{"formula": "C interstitial near the SiO2/Si3N4 interface", "case": "1.3 Å into the amorphous SiO2 from interface 2, bonded to 1 N + 1 O + 1 Si at charge +2, bonded to 1 O + 2 Si at charge -2", "xc": "r²SCAN", "remark": "one site in one model; one charge is only metastable; its depth differs with its charge; the same calculation in HSE06 missed its lab check", "transition level above valence band of amorphous Si3N4 (+2/+1) [eV]": -0.13}